Calculated properties

## adsorbate-free W(110), C atom (bonded to H and 2 C, and to 3 W of the surface) of intact adsorbed Ru(EtCp)2, θ = 0.88 nm⁻²
r2SCAN ΔSCF on r2SCAN+rVV10 geometries results
remark: its lab check passed, but had no case like this; partly dissociated, with a bond stretched by over 18%
core-level C 1s binding energy (from the Fermi level, calibrated to one measured line): 284.67 eV

## gas-phase reaction Zn(NEtMe)2 → ZnH(NEtMe) + MeN=CHMe
transition-state theory on r2SCAN-D4//PBE0-D3(BJ) results
remark: not checked against measurements
log10 of the high-pressure rate constant in s⁻¹ (200 °C): -4.5
log10 of the high-pressure rate constant in s⁻¹ (300 °C): -1.3
log10 of the high-pressure rate constant in s⁻¹ (400 °C): 0.9

## hexagonal LaCu2 [P6/mmm], (10-10) surface orientation, [0001] transport direction, no grain boundaries, purely diffuse surface scattering
r2SCAN + a Boltzmann size-effect model results
remark: not checked against measurements; its bulk resistivity comes from a calculation that missed its lab check
square-wire resistivity at 295 K (5 nm wide): 48.5 μΩ cm
square-wire resistivity at 295 K (10 nm wide): 38.1 μΩ cm
square-wire resistivity at 295 K (20 nm wide): 32.5 μΩ cm

## V_O + 2H near the interface of a-Al2O3 on bixbyite In2O3(001), 1.2 Å into the a-Al2O3 from interface 1
HISS results
remark: one site in one model; a lower structure may be missing; the passivant doesn't stay bonded at the defect; includes a wider rearrangement of the stack; its depth differs with its charge; not checked against measurements
passivation reaction energy (negative if exothermic) exchanging atoms with H2 molecules (Fermi level at mid-gap of bixbyite In2O3): -3.27 eV